With PBEsol, of the electrons alone, at long wavelengths, we obtain for Rb3WO4F (I4/mcm) a real part of the refractive index of 1.622 and a birefringence Δn of 0.009.
With DFT-r2SCAN, we obtain for In4Ir4Sc (No. 166) a mean atomic volume of 18.2 Å^3/atom.
Calculations on Si: silicon with 1 Pt and 1 H added, structure 06604e with PBEsol yield a net change in energy since the start of -0.19 eV.
With DFT-r2SCAN, we obtain for As6Re4Se3 (No. 160) a total magnetic moment per atom of 0.00 μB per atom.
Experimentally, SnS2 (P-3m1) has a band gap of 2.2 eV (n-type). Calculations on SnS2 (P63/mmc) with DFT-HSE06 yield a calculated VBM–CBM gap of 2.25 eV.
Calculations on INiRhY2 (No. 187) with r²SCAN+rVV10 yield a formation energy per atom of -0.85 eV atom⁻¹.
Calculations on PRhTh (No. 109) with DFT-r2SCAN yield a mean atomic volume of 19.9 Å^3/atom.
Calculations on PaTe (R-3m) with DFT-r2SCAN yield a mass per unit volume of 9.90 g/cc, an E_hull (compound itself excluded from the hull) of 52 meV atom⁻¹, a cohesive energy of the solid of 5.11 eV atom⁻¹ and a density of states at the Fermi level of 0.99 per eV per atom.